Computed values

With DFT (PBEsol), we obtain for monoclinic La4N3HF2 in Pm, #6 a calculated density of 6.253 g/cm³, a mean distance to the closest neighbouring atom of 2.427 Å, a lattice parameter a of 6.051 Å, a cell length b of 3.960 Å, a c-axis lattice parameter of 7.056 Å and a β (conventional cell) of 90.86 deg.
Calculations on vacancy-ordered double perovskite Cs2PbCl6 in Fm-3m with PW91 (remark: doubtful: it includes the strain energy of another functional's geometry) yield a formation energy per atom of -1.43 eV/atom.
With PBEsol+D3(BJ), we obtain for an ultrathin sheet of γ-InSe (number of layers: 1) an ionisation energy of 5.82 eV.
Calculations on a (110)-oriented surface of orthorhombic TiGeSi in F222, #22 (4.2 Å thick layer) with DFT (PBEsol) yield a mean distance to the closest neighbouring atom of 2.501 Å, a distance between the top and bottom atomic planes of the slab of 3.218 Å and a shortest interatomic distance d_min of 2.494 Å.
Calculations on Zn substituting for Ga in GaIn2P2As in P3m1 (1 in 4) with DFT (PBE) (remark: doubtful: it includes the strain energy of another functional's geometry) yield an energy of substitution of 0.77 eV.
Calculations on neutral V_Pt in L10 PtFe in P4/mmm, #123 (32-atom supercell) with DFT (PBEsol) (remark: not the ground state) yield a density of states within about 0.4 eV of the Fermi energy of 1.159 states/eV per atom, a net spin magnetisation per cell of 0.000 μ_B and a maximum atom-resolved spin moment of 2.852 μ_B.
With DFT (PBEsol), we obtain for the (110) surface of Li4CaN2 in I41/amd (5.3 Å film) an electron work function of 2.54 eV.
With DFT (PBEsol), we obtain for triclinic In2Al3 in P-1, #2 an average volume per atom of 20.5 Å³ per atom.